Simulation summary

| Crystal | Space group | measured | Functional | Remark | Formation enthalpy [eV atom⁻¹] |
|---|---|---|---|---|---|
| Pt2TiLi | Fm-3m, no. 225 | - | MACE-MPA-0 (machine-learned potential) | - | -0.84 |
| tetragonal TiBaO3 | - | formation enthalpy -1659.8 kJ/mol (298 K) | PBEsol | - | -3.23 |
| SiGe | P63/mmc, no. 194 | - | PBE | - | 0.35 |
| zinc-blende GeC | F-43m | - | LAK | doubtful: it includes the strain energy of another functional's geometry | 0.39 |
| Nb2SnBaO6 | P4/mmm, no. 123 | - | PBEsol | - | -2.51 |
| Pb2TiSnO6 | P4/mmm | - | PBEsol | doubtful: it includes the strain energy of another functional's geometry | -1.87 |
| BiSbTe3 | Cm, no. 8 | - | PBE+D3(BJ) | - | -0.12 |
| MoWNb2Se8 | Imm2, no. 44 | - | r2SCAN | doubtful: it includes the strain energy of another functional's geometry | -0.82 |
| PdAuSn8 | C222 | - | SevenNet-0 (machine-learned potential) | - | -0.18 |
| Cu2Li | P-3m1, no. 164 | - | PBEsol+D3(BJ) | doubtful: it includes the strain energy of another functional's geometry | 0.01 |
| FeNi | R-3m, no. 166 | - | PBEsol | - | 0.02 |
| Ti3Hf5N8 | C2/m, no. 12 | - | PBEsol | - | -1.95 |